Simulation summary

Q: What does DFT (r2SCAN) give for Mnᵢ migration in RhSi (rhodium silicide) (Pnma) (c > a > b)?
A: The Bader charge of Mn (at the transition state) is 0.77 e, the magnetic moment of Mn (at the transition state) is 3.78 μB, the relaxation volume (at the transition state) is 18.2 Å³, the shortest Mn-Si distance (at the transition state) is 2.36 Å and the shortest Mn-Rh distance (at the transition state) is 2.41 Å.